DFT results

When the recoil ejection of HfCl2 from the surface of reconstructed clean m-HfO2(001) surface, subsequently with O exchanged for 2 Cl (2.8 per nm²) (HfCl2 with its shared ligands kicked outward normal to the surface, its Hf bonded to 3 surface O atoms and its Cl atoms making 2 bonds to surface Hf, Hf 2.27 Å under the uppermost atom, 1.06 nm², 0 K) is calculated with r2SCAN molecular dynamics (remark: not checked against measurements; may be off, as the trajectory didn't conserve energy well), the kinetic energy left in the outward centre-of-mass motion of HfCl2O once free of the surface, estimated for a recoil of 11.56 eV is 0.33 eV.